Computed values

bare TiN(100), reaction Ru(acac)2(CO)2 → C12H13O6Ru* + H* (by C-H scission, with the H going to the surface's N; Ru(acac)2(CO)2 = bis(acetylacetonato)dicarbonylruthenium) at a full inhibitor layer of bis(dimethylamino)dimethylsilane (bound by SiMe2(NMe2)2 → SiC4H12N* + C2H6N*; 1.1 per nm²), less one molecule per cell,, 1.78 nm² cell, gas at 10 Pa by transition-state theory on rev-vdW-DF2//r2SCAN+rVV10 (remark: not checked against measurements; with estimated vibrations) => E_a(from adsorbed state, 250 °C) in the Arrhenius rate law 1.12 eV, log10 of the rate constant from the adsorbed state in s⁻¹ at 250 °C 2.3, decadic logarithm of the reverse reaction rate constant, k in s⁻¹, at 250 °C 12.5, log10 of the forward rate per site in s⁻¹ at 250 °C, ignoring the reverse reaction 2.3
clean W(110) surface, reaction HfCp(OMe)3 → C8H13HfO3* + H* (by C-H scission; HfCp(OMe)3 = (cyclopentadienyl)trimethoxohafnium) at a full inhibitor layer of butanethiol (bound by BuSH → C4H9S* + ½ H2; 6.1 per nm²), 1.48 nm² periodic slab, gas held at 10 Pa by transition-state theory on rev-vdW-DF2//r2SCAN+rVV10 (remark: not checked against measurements; from a constrained structure, not a true saddle; the inhibitors move aside, over an unknown barrier; with estimated vibrations) => E_a(from adsorbed state, 250 °C) in the Arrhenius rate law 5.76 eV, log10 of the rate constant from the adsorbed state in s⁻¹ at 250 °C -48.4, log10 of the reaction probability per impingement at T = 250 °C -64.1
amorphous HfO2 with 6.7 OH/nm², reaction Hf(NMe2)4 → HfC8H24N4(H)* (in which the surface's O-H bond parts, with what it took from the surface in brackets; Hf(NMe2)4 = tetrakis(dimethylamido)hafnium) at a full inhibitor layer of 1-hexyne (bound by BuCCH + OH* → C6H9* + H2O; 5.0 per nm²), 1.19 nm² periodic slab, gas held at 10 Pa by transition-state theory on optB88-vdW//r2SCAN+rVV10 (remark: not checked against measurements; a higher saddle may lie on the way; an unconfirmed saddle; one patch of a glass that a learned potential made; the inhibitors move aside, over an unknown barrier; with estimated vibrations) => E_a(from adsorbed state, 250 °C) in the Arrhenius rate law 2.86 eV, log10 of the rate constant from the adsorbed state in s⁻¹ at 250 °C -17.6, log10 of the forward rate per site in s⁻¹ at 250 °C, ignoring the reverse reaction -24.6
methylated amorphous SiO2 (a model of SiOCH), with 2.8 Si-CH3 and 1.4 OH per nm², reaction O-H* + Cu(dmap)2 → O-Cu(dmap)* + Hdmap (Cu(dmap)2 = bis(1-dimethylamino-2-propoxo)copper), 1.45 nm² cell, gas at 10 Pa by transition-state theory on optB88-vdW//r2SCAN+rVV10 (remark: r2SCAN+rVV10 missed its lab check on sticking probabilities; one patch of a glass that a learned potential made; the slab may have a lower form) => E_a(from adsorbed state, 250 °C) in the Arrhenius rate law 0.49 eV, log10 of the rate constant from the adsorbed state in s⁻¹ at 250 °C 8.0, decadic logarithm of the reverse reaction rate constant, k in s⁻¹, at 250 °C 11.5, log10 of the reaction probability per impingement at T = 250 °C 0.0
clean Cu(111) surface, reaction HfCp(OMe)3 → Hf(OMe)3* + C5H5* (HfCp(OMe)3 = (cyclopentadienyl)trimethoxohafnium) at a full inhibitor layer of aniline (bound by aniline → C6H6N* + ½ H2; 5.4 per nm²), less one molecule per cell,, 1.48 nm² periodic slab, gas held at 10 Pa by transition-state theory on optB88-vdW//r2SCAN+rVV10 (remark: not checked against measurements; from a constrained structure, not a true saddle; the top may be a constrained point on the way into the layer; with estimated vibrations) => E_a(from adsorbed state, 250 °C) in the Arrhenius rate law 1.97 eV, log10 of the rate constant from the adsorbed state in s⁻¹ at 250 °C -8.1, decadic logarithm of the reverse reaction rate constant, k in s⁻¹, at 250 °C 2.6, log10 of the forward rate per site in s⁻¹ at 250 °C, ignoring the reverse reaction -16.4
clean Ru(10-10) surface, reaction MoF6 → MoF5* + F*, 0.92 nm² periodic slab, gas held at 10 Pa by transition-state theory on r2SCAN+rVV10 (remark: this method missed its lab check on sticking probabilities; r2SCAN+rVV10's magnetism here may be an artefact) => E_a(from adsorbed state, 250 °C) in the Arrhenius rate law 0.21 eV, log10 of the attempt frequency for reaction from the adsorbed state in s⁻¹ at 250 °C 13.3, log10 of the rate constant from the adsorbed state in s⁻¹ at 250 °C 11.2, decadic logarithm of the reverse reaction rate constant, k in s⁻¹, at 250 °C 4.8, log10 of the reaction probability per impingement at T = 250 °C 0.0